Computed values

According to DD-PBE0 on HSE06 geometries, the F–Zr complex (F_O–Zr_Hf) in o-HfO2 in Pca21 (charge 0, spin 1/2, on the O site with 3 Hf at a mean 2.10 Å, about C1 symmetry, nucleus: O with 2 Hf at 2.01 to 2.09 Å and 1 Zr at 2.20 Å, 2.2 Å from the atom with the most spin) (remark: the electron may be partly the host's own) has an a_iso(¹⁷O) of -4.14 MHz, a uniaxial hyperfine constant b of the oxygen-17 nucleus (A∥ = a + 2b) of -4.52 MHz, a ¹⁷O nuclear quadrupole coupling e²Qq/h of 1.85 MHz and a net unpaired spin inside the atomic Voronoi polyhedron of 0.059 electrons.